Computed values

crystal	method	remark	activation barrier relative to the adsorbed reactant [eV]
decomposition of adsorbed MoO(NH) to adsorbed MoO and NH over the Mo/N-terminated (001) surface of β-Mo<sub>2</sub>N	optB88-vdW//rev-vdW-DF2	the same calculation in rev-vdW-DF2 missed its lab check	1.68